{"formula": "ruthenium(0001) carrying a quarter monolayer of oxygen in hcp hollows, (2×2)", "case": "band of the Hf-Cl stretch of Cl bonded to Hf (one mode per cell) at the reacting site after the step HfCl4 → HfCl3* + Cl*, cell covering 1.0 square nanometres", "xc": "PBEsol", "remark": "such values missed their lab check in r2SCAN+rVV10; the product may have lower forms", "ν̃_harm [cm-1]": 357}